Calculated properties

Compound	Space group	Case	Method	Result	experiment
PdNiO2	#166	ε_biax = -1% in the (0001) plane	MACE-MPA-0 (machine-learned potential)	V/N 11.3 Å³ per atom	-
ilmenite TiFeO3	R-3	-	HISS	maximum site-projected spin moment 3.601 μ_B	ordered moment 4 μB (for Fe, approximate, neutron diffraction)
NaN3 (sodium azide)	#140	-	PET-MAD-S 1.6 (machine-learned potential)	lowest q = 0 optical phonon frequency ν_opt (minus sign if imaginary) 106.8 cm^-1	-
HfZrGe	#129	-	HSE	formation enthalpy -0.65 eV/atom	-